YRuAl11 (#12), yttrium-site lutetium, 1 out of 4
functional: PET-MAD-S 1.6 (machine-learned potential)
substitution energy: 0.4 eV

Sn2Ge5Si5 (#115), tin-site gallium, 1 out of 4
functional: HSE06
remark: doubtful: it includes the strain energy of another functional's geometry
substitution energy: 0.1 eV

Y5Ag2In (#140), indium-site mercury, 1 out of 4
functional: vdW-DF-cx
remark: doubtful: it includes the strain energy of another functional's geometry
substitution energy: 0.1 eV

Sr2PdIn2Sn4 (#139), strontium-site lanthanum, 1 out of 8
functional: HSE06
substitution energy: -0.7 eV